Simulation summary

[DFT-PBEsol] B2 MnPd (space group Pm-3m), neutral Pd vacancy (VPd), 32-atom cell, Mn-rich growth conditions: defect formation energy = 1.54 eV
[DFT-PBEsol] SnSi4CGe4 (space group Cm), neutral Si vacancy (VSi) (site 3 of 4), 30 atoms per supercell, pure elements as reference: defect formation energy = 0.96 eV
[WC] ordered Ge0.5Si2.5N4 (space group I-4), neutral Ge-on-Si antisite (GeSi) (site 1 of 2), 28 atoms per supercell, pure elements as reference (remark: doubtful: it includes the strain energy of another functional's geometry): defect formation energy = 2.63 eV
[MACE-MPA-0+D3(BJ) (machine-learned potential)] WMoS2Te2 (space group P-6m2), neutral Te vacancy, 24-atom cell, from the pure elements: defect formation energy = 1.75 eV
[PET-OMat-S (machine-learned potential)] ZrW2 (space group Fd-3m), neutral W-on-Zr antisite, 24-atom cell, W-rich: defect formation energy = 1.14 eV
[DFT-PBE] Au5Sn (space group R32), neutral Au vacancy (VAu) (next to 10 Au and 2 Sn), 24-atom cell, Sn-rich growth conditions (remark: doubtful): defect formation energy = 0.26 eV
[rSCAN] TaSiC2 (space group P63mc), neutral Li interstitial, 32-atom cell, from the pure elements (remark: doubtful: it includes the strain energy of another functional's geometry): defect formation energy = 0.57 eV
[DFT-PBE] RbAlSiO4 (space group P6_3), neutral Si vacancy (VSi), 42 atoms per supercell, pure elements as reference: defect formation energy = 15.69 eV
[PBE+D3] 2H delafossite copper indium oxide, neutral In vacancy (VIn), 32 atoms per supercell, pure elements as reference (remark: doubtful: it includes the strain energy of another functional's geometry): defect formation energy = 5.58 eV
[DFT-PBE] TiNbMo2 (space group C2/m), neutral Mo vacancy (VMo), 32 atoms per supercell, pure elements as reference: defect formation energy = 3.17 eV
[r²SCAN+D3(BJ)] ordered HfS0.5SeTe0.5 (space group P3m1), neutral Hf vacancy (VHf) (next to 3 Se and 3 Te), 24 atoms per supercell, pure elements as reference: defect formation energy = 5.10 eV
[DFT (LDA)] tantalum pentoxide (space group Cmmm), neutral O vacancy (VO) (site 3 of 3), 28-atom cell, Ta-rich growth conditions (remark: doubtful: it includes the strain energy of another functional's geometry): defect formation energy = 2.84 eV
[DFT-PBE] Ta2NbN3 (space group P-6), neutral Nb-on-Ta antisite (NbTa) (6-fold site), 36 atoms per supercell, pure elements as reference: defect formation energy = 0.02 eV
[DFT-r2SCAN] HfZrCN (space group P4/mmm), neutral N self-interstitial (N_{i}), 32 atoms per supercell, pure elements as reference: defect formation energy = 2.93 eV
[DFT (LDA)] ordered Hf0.25Zr0.75O2 (space group Pmm2), neutral O vacancy (VO) (site 6 of 6), 24 atoms per supercell, pure elements as reference (remark: doubtful: it includes the strain energy of another functional's geometry): defect formation energy = 6.52 eV
[LAK] IrCo2Ni3Al6 (space group I4/mmm), neutral Al-on-Ni antisite (AlNi) (14-fold site), 24 atoms per supercell, pure elements as reference (remark: doubtful: it includes the strain energy of another functional's geometry): defect formation energy = 1.24 eV
[DFT (LDA)] GaAlO3 (space group R-3), neutral Ga vacancy (VGa), 40 atoms per supercell, pure elements as reference (remark: doubtful: it includes the strain energy of another functional's geometry): defect formation energy = 9.70 eV
[PET-MAD-S 1.6 (machine-learned potential)] ThAgPO (space group P4/nmm), neutral F interstitial, 32-atom cell, from the pure elements: defect formation energy = -2.10 eV
[DFT-r2SCAN] ordered AlP0.5As0.5 (space group P-4m2), neutral interstitial O (O_{i}), 32 atoms per supercell, pure elements as reference (remark: doubtful: it includes the strain energy of another functional's geometry): defect formation energy = -2.03 eV
[DFT-PBEsol] In4PAs2Sb (space group Pmm2), neutral Sb vacancy, 32-atom cell, from the pure elements: defect formation energy = 2.01 eV
[DFT-PBEsol] ordered ZnS0.5Se0.5 (space group P3m1), neutral S vacancy (VS) (site 2 of 3), 36 atoms per supercell, pure elements as reference: defect formation energy = 3.66 eV
[SevenNet-0 (machine-learned potential)] A15 Nb3Pt, neutral Pt vacancy (VPt), 32-atom cell, Nb-rich growth conditions: defect formation energy = 2.26 eV
[DFT-r2SCAN] antiferroelectric orthorhombic lead hafnate, neutral Hf vacancy (VHf), 40 atoms per supercell, pure elements as reference (remark: doubtful: it includes the strain energy of another functional's geometry): defect formation energy = 14.51 eV
[DFT-PBE] ordered Ge0.375Si0.625 (space group Pmm2), neutral Si vacancy (VSi) (site 5 of 5), 32-atom cell, Ge-rich growth conditions (remark: doubtful: it includes the strain energy of another functional's geometry): defect formation energy = 3.14 eV
[DFT-PBEsol] ordered Hf0.5Zr0.25Ti0.25O2 (space group Pm), neutral O self-interstitial (O_{i}), 24 atoms per supercell, pure elements as reference: defect formation energy = 1.73 eV
[DFT-PBEsol] barium zirconate (space group I4/mcm), neutral Zr vacancy (VZr), 30 atoms per supercell, pure elements as reference (remark: doubtful: it includes the strain energy of another functional's geometry): defect formation energy = 16.61 eV
[DFT-PBEsol] HfSi3O8 (space group C2/m), neutral Hf-on-Si antisite (HfSi) (site 1 of 2), 24 atoms per supercell, pure elements as reference (remark: doubtful): defect formation energy = -1.19 eV
[MACE-MPA-0 (machine-learned potential)] GeSi2N4 (space group Pm), neutral N vacancy (VN) (site 3 of 8), 28 atoms per supercell, pure elements as reference: defect formation energy = 4.74 eV
[DFT-r2SCAN] L12 Pd3Fe, neutral Pd vacancy (VPd), 32-atom cell, Pd-rich growth conditions (remark: doubtful: it includes the strain energy of another functional's geometry): defect formation energy = 1.34 eV
[DFT-r2SCAN] Zr2TaC2N (space group I4/mmm), neutral N vacancy (VN), 30 atoms per supercell, pure elements as reference: defect formation energy = 2.43 eV
[revPBE] CrTiS4 (space group Cmmm), neutral Cr vacancy (VCr), 24 atoms per supercell, pure elements as reference (remark: doubtful: it includes the strain energy of another functional's geometry): defect formation energy = 4.01 eV
[DFT-PBEsol] PtNi3Si4 (space group Amm2), neutral Si vacancy (6-fold site), 32-atom cell, from the pure elements: defect formation energy = 1.44 eV